As1 Au6 Si1 Sr2 (space group Pmmn) was studied in DFT-r2SCAN, where its theoretical band gap with spin-orbit coupling equals 0.00 eV.

Within DFT-r2SCAN, Cu4 Ge2 Zr3 (space group P-62m) is found to have a shear modulus of 78.8 GPa, a Young's modulus of 200 GPa, a Poisson ratio of 0.27, a density of 7.85 g/cm³, a hydrostatic bulk modulus of 145 GPa and a universal anisotropy index of 0.43.